First-principles data

| Crystal | Symmetry | Case | Theory | Remark | Result |
|---|---|---|---|---|---|
| TiMo₂N₃ (titanium molybdenum nitride) | P6₃/mmc, #194 | - | BLYP | - | density of states within about 0.4 eV of the Fermi energy 0.382 states/eV per atom |
| Nb₃WO₈ (niobium tungsten oxide) | P2/m, #10 | -1% isotropic strain within the (001) plane | r2SCAN meta-GGA | - | density of states within about 0.4 eV of the Fermi energy 0.400 states/eV per atom; strain energy 2.173 meV per atom; average in-plane stress (tensile positive) -2.959 GPa |
| intermetallic IrAgNiAl₉ | P4mm, #99 | - | DFT (PBE) | doubtful | density of states within about 0.4 eV of the Fermi energy 0.376 states/eV per atom |
| HfSi (hafnium silicide) | Cmcm, #63 | - | revTPSS | - | density of states within about 0.4 eV of the Fermi energy 0.370 states/eV per atom |
| WSn₃Se₃Te₅ | P3m1, #156 | - | r2SCAN+rVV10 | - | density of states within about 0.4 eV of the Fermi energy 0.484 states/eV per atom |
| Pd₂Se₃S | P2₁, #4 | -1.5% isotropic strain within the (001) plane | rev-vdW-DF2 | doubtful | density of states within about 0.4 eV of the Fermi energy 0.179 states/eV per atom; strain energy 3.193 meV per atom |
| intermetallic Ru₅Ni | P-3m1, #164 | - | DFT (PBE) | - | density of states within about 0.4 eV of the Fermi energy 1.028 states/eV per atom |
| TiVO₄ (titanium vanadium oxide) | P-42₁m, #113 | under biaxial strain of +1.5% in the (001) plane, other dimensions fixed | DFT (PBE) | - | density of states within about 0.4 eV of the Fermi energy 0.392 states/eV per atom; spin polarization ratio near the Fermi energy 93.91 %; largest atomic spin magnetic moment 0.953 μB; strain energy 6.351 meV per atom; average in-plane stress (tensile positive) 6.141 GPa |